Simulation summary

orthorhombic YMnRu in Imma / r2SCAN meta-GGA / hyperbolic bandwidth: 0.00 eV / avg. Im ε_inter for λ from 800 to 2500 nm: 43
Cu2NpCl6 in P21/c / HSE06 hybrid DFT / computed smallest direct gap: 2.27 eV